Compound & Symmetry & System & Functional & Remark & Result & expt. \\
\hline
WCo12 & Im-3, no. 204 & - & SevenNet-l3i5 (machine-learned potential) & - & volume 11.5 Å³ per atom & - \\
2H-YCuO2 & - & -4.5% (0001) biaxial strain, out-of-plane dimension fixed & DFT-LDA & - & calculated band gap 2.85 eV & unstrained YCuO2 (phase not stated): optical gap = 3.5 eV \\
Au3Ag & Pmm2, no. 25 & - & WC & - & energy of formation -0.03 eV per atom & - \\
Cr3Co & Pm-3n, no. 223 & [001] axis strained by +1.6%, remaining dimensions unchanged & PBEsol+DMFT & - & largest lasting moment of a d shell in the paramagnet 0.380 μB; largest instantaneous moment of a d shell 2.016 μB; mass enhancement of the quasiparticles 1.494 & - \\
Ca2MnO3 & Immm, no. 71 & +1.2% axial strain in the [010] direction & HSE06 hybrid DFT & - & net moment 0.00 μB per atom & - \\
InGa4P3Sb2 & Imm2, no. 44 & +1.6% axial strain in the [001] direction & HSE06 hybrid DFT & - & lattice constant a 4.071 Å; lattice constant b 4.094 Å; lattice constant c 29.67 Å; density 4.904 g/cm³; mean distance to the nearest neighbour 2.476 Å; shortest distance from In to its first shell of neighbours 2.556 Å & - \\
IrCo6Ti5 & Cmmm, no. 65 & - & DFT (PBEsol) & - & energy of formation -0.42 eV per atom & - \\
Ba6As3P & Cm & - & PET-OMAD-S (machine-learned potential) & - & shear modulus (Hill average) 14.76 GPa; Young's modulus (Hill average) 38.41 GPa; Poisson's ratio (Hill average) 0.301; longitudinal speed of sound in a polycrystal 3.228 km/s; transverse speed of sound in a polycrystal 1.722 km/s; elastic Debye temperature 173.4 K & - \\
WNb & R-3m, no. 166 & - & PET-OMAD-S (machine-learned potential) & - & energy relative to the Cmme structure 444.9 meV/atom & - \\
Mg4NiRhPt2Sb4 & I222, no. 23 & - & HSE06 hybrid DFT & - & calculated band gap 0.00 eV & - \\
Fe4PtPdNi2 & Cmmm, no. 65 & pressure: 10 GPa & r2SCAN meta-GGA & - & density of states within about 0.2 eV of the Fermi level 0.574 states/eV per atom; spin polarisation near the Fermi level -52.91 %; shear modulus (Hill average) 88.40 GPa; Young's modulus (Hill average) 236.1 GPa; largest spin moment on one atom 3.050 μB; Poisson's ratio (Hill average) 0.335 & - \\
C16H4F10N4 & P-1 & - & rVV10 & - & calculated smallest direct gap 2.017 eV & - \\
YSc2Si4 & Immm & - & r2SCAN meta-GGA & - & lowest optical phonon at the zone centre (negative if imaginary) 120.0 cm⁻¹ & - \\
Mg6FeCoC8 & P-1, no. 2 & - & r2SCAN meta-GGA & - & volume 11.6 Å³ per atom & - \\
SrCu2O3 & Cmmm, no. 65 & - & DFT (PBEsol) & - & volume 13.1 Å³ per atom & - \\
Ru2FeAl & Fm-3m, no. 225 & (110) biaxial strain, ε = -0.8% & TM & not the ground state & density of states within about 0.2 eV of the Fermi level 0.644 states/eV per atom; mean Fermi velocity 3.239 10⁵ m/s; spin polarisation near the Fermi level 72.28 %; largest spin moment on one atom 2.657 μB & - \\